Calculated properties

YAlO3 (C2/c) | r2SCAN, of the electrons alone, at long wavelengths | birefringence: 0.034 | refractive index: 1.970; vs experimental value: YAlO3 (Pnma): size of the birefringence 0.017 (single crystal, at 589 nm), refractive index 1.95
Mo1 Nb1 Ti1 (I4mm) | r²SCAN | net moment: 0.00 μB/atom
As3 La2 Sr2 (R-3m), (0001) facet | r2SCAN+rVV10 | surface energy: 0.34 J/m2
As1 Nb1 S2 (P-3m1), (0001) facet | r²SCAN | surface energy: 0.04 J/m2
Ce6UO12 (R-3) | r²SCAN | bulk modulus: 141 GPa
As3 In1 O9 (Pna21), (210) facet | r²SCAN (remark: perhaps lowered by a distortion) | surface energy: 0.63 J/m2
Au11 Ge7 Ni6 (P21) | r²SCAN | energy of formation: -0.07 eV/atom
Co2CrGe (Fm-3m), (211) surface | r²SCAN | work function: 4.23 eV
ordered NiGa0.5Al0.5 (Fm-3m), (211) facet, spin-paired calculation | r²SCAN | surface energy: 1.85 J/m2
Ca3 In5 Ir1 (P-62m) | r²SCAN | density: 6.53 g/cm³ | energy above competing phases: 51 meV/atom | cohesive energy: 3.35 eV/atom | states at Fermi level: 0.63 per eV per atom
O4 Ti3 V1 (Pm-3n) | r²SCAN | energy of formation: -2.56 eV/atom
C32 Co8 Li8 O31 Se1 (R3m) | r²SCAN | net moment: 0.00 μB/atom
MgGa2GeP4 (Pc) | the study of doping limits (r2SCAN, against HSE06's band edges) | n-type doping limit below the conduction-band bottom: 0.51 eV | p-type doping limit above the valence-band top: 0.70 eV | lower doping limit: 0.51 eV
Ge2 Ir2 Ru1 Ti2 (R3m) | r²SCAN | calculated least direct gap: 1.10 eV
Bi16NiTi15O56 (C2) | HSE | calculated band gap: 2.11 eV
Na2BiSbO6 (R3) | r²SCAN | shear modulus: 36 GPa | Young's modulus: 93 GPa